Simulation summary

Q: What does r2SCAN give for a Zn atom (neighbours O at 1.94, 1.96, 2.01 and 2.03 Å; H at 1.80 Å; nearest metal Zn at 2.85 Å; 1.8 Å from the defect) at interstitial H (charge 0; as H on metal; nearest metals Zn at 1.8 Å, Zn at 1.8 Å, In at 2.1 Å, Zn at 2.9 Å and In at 3.5 Å) in amorphous In-Ga-Zn-O (In:Ga:Zn = 5:1:6) (remark: a learned potential made the glass; the structure isn't a minimum in HSE06; the isotropic part lacks core polarization; this form is never the stable one in HSE06)?
A: The ⁶⁷Zn isotropic hyperfine parameter A_iso is -41.3 MHz, the smallest-magnitude ⁶⁷Zn A-tensor principal component is -30.3 MHz, the principal ⁶⁷Zn HFCC (middle in magnitude) is -38.9 MHz and the principal value of A(⁶⁷Zn) with the largest magnitude is -54.6 MHz.

Task: estimate the LAK on r2SCAN geometries result for a Zn atom (neighbours O at 1.94, 1.95, 1.95 and 2.22 Å; nearest metal In at 2.92 Å; 4.21 Å from the defect) at an O vacancy (charge +1; the missing O was bonded to 2 Ga and 2 Zn; nearest metals Ga at 1.6 Å, Zn at 1.9 Å, Zn at 2.4 Å, Ga at 2.4 Å and Zn at 3.5 Å) in InGaZnO4 in the amorphous state (remark: not checked against measurements; a learned potential made the glass; the isotropic part lacks core polarization; this form is never the stable one in HSE06).
Answer: ⁶⁷Zn isotropic hyperfine parameter A_iso 10.6 MHz, smallest-magnitude ⁶⁷Zn A-tensor principal component 9.8 MHz, principal ⁶⁷Zn HFCC (middle in magnitude) 10.0 MHz and principal value of A(⁶⁷Zn) with the largest magnitude 12.0 MHz

Task: estimate the HSE06 on r2SCAN geometries result for a Zn atom (neighbours O at 1.99, 2.04 and 2.06 Å; H at 1.71 Å; nearest metal Ga at 3.13 Å; 1.71 Å from the defect) at an O vacancy holding one H (charge 0; as H on metal; the missing O was bonded to 4 Zn; nearest metals Zn at 2.0 Å, Zn at 2.0 Å, Zn at 2.0 Å, Zn at 2.2 Å and Zn at 3.2 Å) in amorphous In-Ga-Zn-O (In:Ga:Zn = 1:3:6) (remark: not checked against measurements; a learned potential made the glass; it may ionize in a larger cell; the isotropic part lacks core polarization; this form is never the stable one in HSE06).
Answer: ⁶⁷Zn isotropic hyperfine parameter A_iso -16.2 MHz, smallest-magnitude ⁶⁷Zn A-tensor principal component -13.8 MHz, principal ⁶⁷Zn HFCC (middle in magnitude) -16.4 MHz and principal value of A(⁶⁷Zn) with the largest magnitude -18.4 MHz

Q: What does LAK on r2SCAN geometries give for a Zn atom (neighbours O at 1.88, 1.91 and 1.92 Å; nearest metal Zn at 2.79 Å; 2.1 Å from the defect) at an O vacancy (charge +1; the missing O was bonded to 1 Ga and 3 Zn; nearest metals Zn at 2.0 Å, Zn at 2.1 Å, Zn at 2.3 Å, Zn at 3.0 Å and Ga at 3.0 Å) in amorphous Ga-Zn oxide (Ga:Zn = 1:2) (remark: not checked against measurements; a learned potential made the glass; the isotropic part lacks core polarization; this form is never the stable one in HSE06)?
A: The ⁶⁷Zn isotropic hyperfine parameter A_iso is 37.1 MHz, the smallest-magnitude ⁶⁷Zn A-tensor principal component is 26.3 MHz, the principal ⁶⁷Zn HFCC (middle in magnitude) is 32.4 MHz and the principal value of A(⁶⁷Zn) with the largest magnitude is 52.4 MHz.

Q: What does HSE06 on r2SCAN geometries give for a Zn atom (neighbours O at 1.92, 1.94 and 2.03 Å; nearest metal Zn at 2.84 Å; 1.9 Å from the defect) at an O vacancy (charge +1; the missing O was bonded to 4 Zn; nearest metals Zn at 1.9 Å, Zn at 2.1 Å, Zn at 2.3 Å, Zn at 3.1 Å and In at 3.5 Å) in amorphous In-Ga-Zn-O (In:Ga:Zn = 1:1:4) (remark: not checked against measurements; a learned potential made the glass; the isotropic part lacks core polarization; this form is never the stable one in HSE06)?
A: The ⁶⁷Zn isotropic hyperfine parameter A_iso is 175 MHz, the smallest-magnitude ⁶⁷Zn A-tensor principal component is 166 MHz, the principal ⁶⁷Zn HFCC (middle in magnitude) is 170 MHz and the principal value of A(⁶⁷Zn) with the largest magnitude is 190 MHz.

Q: What does r2SCAN give for a Zn atom (neighbours O at 1.91, 1.91 and 1.92 Å; H at 1.80 Å; nearest metal Zn at 2.84 Å; 1.8 Å from the defect) at an O vacancy holding two H (charge +1; as two H on metals; the missing O was bonded to 1 In and 3 Zn; nearest metals In at 1.9 Å, Zn at 2.1 Å, Zn at 2.2 Å, Zn at 2.4 Å and In at 3.3 Å) in a-In-Zn-O (cation ratio In:Zn = 1:3) (remark: a learned potential made the glass; the structure isn't a minimum in HSE06; the isotropic part lacks core polarization; this form is never the stable one in HSE06)?
A: The ⁶⁷Zn isotropic hyperfine parameter A_iso is -31.6 MHz, the smallest-magnitude ⁶⁷Zn A-tensor principal component is -18.4 MHz, the principal ⁶⁷Zn HFCC (middle in magnitude) is -33.9 MHz and the principal value of A(⁶⁷Zn) with the largest magnitude is -42.5 MHz.

Q: What does r2SCAN give for a Zn atom (neighbours O at 1.93, 1.98, 2.00 and 2.01 Å; nearest metal In at 2.97 Å; 3.75 Å from the defect) at interstitial H (charge 0; as H on metal; nearest metals Zn at 1.7 Å, Ga at 2.5 Å, In at 2.8 Å, Ga at 2.9 Å and In at 2.9 Å) in amorphous In-Ga-Zn-O (In:Ga:Zn = 3:2:1) (remark: a learned potential made the glass; the isotropic part lacks core polarization; this form is never the stable one in HSE06)?
A: The ⁶⁷Zn isotropic hyperfine parameter A_iso is -5.6 MHz, the smallest-magnitude ⁶⁷Zn A-tensor principal component is -3.7 MHz, the principal ⁶⁷Zn HFCC (middle in magnitude) is -5.6 MHz and the principal value of A(⁶⁷Zn) with the largest magnitude is -7.4 MHz.

Task: estimate the LAK on r2SCAN geometries result for a Zn atom (neighbours O at 1.94, 1.96 and 1.98 Å; H at 1.72 and 1.82 Å; nearest metal Ga at 3.05 Å; 1.72 Å from the defect) at an O vacancy holding two H (charge +1; as two H on metals; the missing O was bonded to 2 Ga and 1 Zn; nearest metals Ga at 1.7 Å, Zn at 1.8 Å, Ga at 2.9 Å, Zn at 3.5 Å and Zn at 3.5 Å) in a-Ga-Zn-O (cation ratio Ga:Zn = 1:5) (remark: a learned potential made the glass; the isotropic part lacks core polarization; this form is never the stable one in HSE06).
Answer: ⁶⁷Zn isotropic hyperfine parameter A_iso -70.8 MHz, smallest-magnitude ⁶⁷Zn A-tensor principal component -51.6 MHz, principal ⁶⁷Zn HFCC (middle in magnitude) -69.2 MHz and principal value of A(⁶⁷Zn) with the largest magnitude -91.5 MHz

Q: What does r2SCAN give for a Zn atom (neighbours O at 1.85, 1.97 and 1.99 Å; nearest metal Zn at 2.85 Å; 2.02 Å from the defect) at an O vacancy (charge +1; the missing O was bonded to 2 In and 2 Zn; nearest metals In at 1.8 Å, Zn at 2.0 Å, In at 2.6 Å, Zn at 3.0 Å and Zn at 3.0 Å) in a-In-Zn-O (cation ratio In:Zn = 1:2) (remark: not checked against measurements; a learned potential made the glass; the isotropic part lacks core polarization; this form is never the stable one in HSE06)?
A: The ⁶⁷Zn isotropic hyperfine parameter A_iso is 89.0 MHz, the smallest-magnitude ⁶⁷Zn A-tensor principal component is 81.0 MHz, the principal ⁶⁷Zn HFCC (middle in magnitude) is 82.0 MHz and the principal value of A(⁶⁷Zn) with the largest magnitude is 103 MHz.

Task: estimate the HSE06 on r2SCAN geometries result for a Zn atom (neighbours O at 1.90, 1.94, 2.02 and 2.15 Å; nearest metal Ga at 3.05 Å; 6.2 Å from the defect) at an O vacancy holding one H (charge 0; as H on metal; the missing O was bonded to 1 Ga and 3 Zn; nearest metals Zn at 1.7 Å, Zn at 2.0 Å, Ga at 2.2 Å, Zn at 2.3 Å and Ga at 3.3 Å) in a-Ga-Zn-O (cation ratio Ga:Zn = 1:1) (remark: not checked against measurements; a learned potential made the glass; the isotropic part lacks core polarization; this form is never the stable one in HSE06).
Answer: ⁶⁷Zn isotropic hyperfine parameter A_iso 18.2 MHz, smallest-magnitude ⁶⁷Zn A-tensor principal component 17.4 MHz, principal ⁶⁷Zn HFCC (middle in magnitude) 17.7 MHz and principal value of A(⁶⁷Zn) with the largest magnitude 19.5 MHz

Q: What does r2SCAN give for a Zn atom (neighbours O at 1.87, 1.91 and 1.97 Å; nearest metal Ga at 3.05 Å; 2.57 Å from the defect) at an O vacancy (charge +1; the missing O was bonded to 2 Ga and 1 Zn; nearest metals Ga at 1.9 Å, Zn at 2.6 Å, Ga at 2.9 Å, Zn at 3.1 Å and Zn at 3.2 Å) in amorphous In-Ga-Zn oxide (In:Ga:Zn = 1:1:2) (remark: not checked against measurements; a learned potential made the glass; the isotropic part lacks core polarization; this form is never the stable one in HSE06)?
A: The ⁶⁷Zn isotropic hyperfine parameter A_iso is 16.7 MHz, the smallest-magnitude ⁶⁷Zn A-tensor principal component is 13.7 MHz, the principal ⁶⁷Zn HFCC (middle in magnitude) is 15.3 MHz and the principal value of A(⁶⁷Zn) with the largest magnitude is 21.1 MHz.